DFT results

DFT (PBEsol) predicts that Pd substituting for Fe (next to 2 Fe and 6 Si) in Fe2Si (P-3m1) (1 in 24) has a ΔE_sub of 0.59 eV. r2SCAN+rVV10 gives the (100) surface of ScTaO4 (Pmn21) (7.8 Å film) an ionization potential (IP) of 7.71 eV. r2SCAN meta-GGA predicts that a (010)-oriented surface of Au5Cu (Amm2) (7.1 Å film) has a WF of 4.92 eV. r2SCAN meta-GGA gives a copper dopant on a platinum site (CuPt) (site 1 of 4) in CoPt7Ni6 (C2/m) (1 in 21) (remark: doubtful) a total magnetization of the cell of 30.7 μB.